Simulation summary

compound & space group & case & method & result \\
\hline
Ge₃U(111) surface & Pm3̄m, cubic & 7.2 Å slab & r²SCAN+SOC & work function Φ 4.1 eV \\
HfFe4Pt & F-43m & Ti substituting for Hf, 1 in 4 & rVV10 & electronic density of states near the Fermi level (within about 0.4 eV) 1.012 states/eV per atom; spin polarisation in the vicinity of the Fermi level -16.90 %; net spin magnetic moment per cell 29.18 μB; largest local spin magnetic moment μ_spin 1.865 μB \\